Calculated properties

monoclinic GeSSe9Sn4 (Cm), freestanding sheet, 2L by r2SCAN+D3(BJ) (remark: doubtful) -> ionization potential (IP) 6.15 eV
monoclinic Br6Cd2Sn (C2/m), freestanding sheet, 2L by HSE06+D3 -> ionization potential (IP) 6.86 eV